First-principles data

According to ωB97X-D3(BJ), the gas-phase adduct of GeCl2(OH)2 with H2O preceding protonolysis to GeCl(OH)3 and HCl (spin-zero state) has a Ge-Cl distance (bond that the reaction breaks) of 2.12 Å, a Ge-Cl Mayer bond order (bond that the reaction breaks) of 1.08, a H-O distance (bond that the reaction breaks) of 0.97 Å, a H-O Mayer bond order (bond that the reaction breaks) of 0.97, a Ge-O distance (bond that the reaction forms) of 3.43 Å and a Ge-O Mayer bond order (bond that the reaction forms) of 0.03.